DFT results

When FeCuS2 (I-42d) is calculated with DFT-LDA, the ΔEf is -0.36 eV/atom. Measurements on it find a formation enthalpy of -45.5 kcal/mol, or -0.493 eV/atom (298 K).

When Al2Mo3O12 (P21/c) is calculated with r2SCAN+rVV10, the ΔEf is -2.47 eV/atom.